First-principles data

Ge3C in P3m1, no. 156 / r²SCAN+rVV10 / electronic DOS in a window of about ±0.2 eV centered on the Fermi energy 0.147 states/eV per atom
TaWN2 in Pmn2_1, no. 31 / WC / electronic DOS in a window of about ±0.2 eV centered on the Fermi energy 0.505 states/eV per atom
4H hexagonal Ag, +1% biaxial strain in the (0001) plane / r²SCAN-L / electronic DOS in a window of about ±0.2 eV centered on the Fermi energy 0.280 states/eV per atom / mean Fermi speed 13.65 10⁵ m/s / average in-plane stress (σ_xx + σ_yy)/2 (tensile > 0) 1.483 GPa
ScPtCuIn in F-43m, no. 216, on the lattice of ScPtPdIn / SCAN / electronic DOS in a window of about ±0.2 eV centered on the Fermi energy 0.467 states/eV per atom / mean Fermi speed 6.057 10⁵ m/s
NbTiCN in R3m, no. 160 / r2SCAN / electronic DOS in a window of about ±0.2 eV centered on the Fermi energy 0.341 states/eV per atom / mean Fermi speed 6.397 10⁵ m/s
ZrTe2 in R-3m, no. 166 / LDA+SOC / electronic DOS in a window of about ±0.2 eV centered on the Fermi energy 0.338 states/eV per atom
Au3Ag in Pmm2, no. 25 / r2SCAN / electronic DOS in a window of about ±0.2 eV centered on the Fermi energy 0.309 states/eV per atom / mean Fermi speed 11.14 10⁵ m/s
SnGePb6 in P3m1, no. 156 / r²SCAN+SOC / electronic DOS in a window of about ±0.2 eV centered on the Fermi energy 0.248 states/eV per atom
ZnIr2Ga in Fm-3m / PBEsol / electronic DOS in a window of about ±0.2 eV centered on the Fermi energy 0.233 states/eV per atom / mean Fermi speed 10.03 10⁵ m/s
TiCu2Al in Fm-3m / vdW-DF3-opt2 / electronic DOS in a window of about ±0.2 eV centered on the Fermi energy 0.434 states/eV per atom / mean Fermi speed 4.840 10⁵ m/s
Pd5Ge in C2/m, no. 12 / BEEF-vdW / electronic DOS in a window of about ±0.2 eV centered on the Fermi energy 0.628 states/eV per atom
Hf2Pb in Cmcm, no. 63 / optB88-vdW / electronic DOS in a window of about ±0.2 eV centered on the Fermi energy 0.821 states/eV per atom